DFT results

B$_{2}$BaNa$_{2}$O$_{6}$Sr (space group Cm, monoclinic)
functional: PET-OMAD-S (machine-learned potential)
mean atomic volume: 12.8 Å³ per atom

PtNiCuAl (space group Pmmm)
functional: PET-OMat-S (machine-learned potential)
mean atomic volume: 12.9 Å³ per atom

NiAgIn4 (space group P4/mmm)
functional: r²SCAN
mean atomic volume: 21.7 Å³ per atom

Sc$_{2}$SeSi (space group Cmcm, orthorhombic)
functional: r²SCAN
mean atomic volume: 19.2 Å³ per atom

Ge$_{6}$H$_{14}$O$_{5}$ (space group C2, monoclinic), at 3 GPa
functional: r2SCAN+D3(BJ)
mean atomic volume: 10.4 Å³ per atom

PS2 (space group P-3m1)
functional: r2SCAN+rVV10
mean atomic volume: 18.0 Å³ per atom

PdNi2AuIn2 (space group Cmmm)
functional: PET-OMat-S (machine-learned potential)
mean atomic volume: 18.3 Å³ per atom

AlPt$_{7}$ (space group Fm$\bar{3}$m, cubic), +3% uniaxial strain along [111]
functional: PBEsol
mean atomic volume: 15.0 Å³ per atom